Computed values

At the LAK on r2SCAN geometries level, an O atom (neighbours Ga at 1.87 Å (which has 5 O), Zn at 2.03 Å (4 O), In at 2.13 Å (5 O); 3.3 Å from the defect) at an O vacancy (charge +1; the missing O was bonded to 3 In and 1 Zn; nearest metals In at 2.1 Å, In at 2.3 Å, In at 2.4 Å, Zn at 2.4 Å and Zn at 3.0 Å) in a-InGaZnO4 (remark: not checked against measurements; a learned potential made the glass; it may ionize in a larger cell; this form is never the stable one in HSE06) shows an A_iso(¹⁷O) of -44.2 MHz, a principal ¹⁷O hyperfine coupling constant of smallest magnitude of -33.4 MHz, an intermediate-magnitude ¹⁷O A-tensor principal component of -33.8 MHz and a principal ¹⁷O HFCC (largest in magnitude) of -65.5 MHz.